formula, space group, method, E_f [eV/atom]
K2TlPBr6, R-3, AM05, -1.01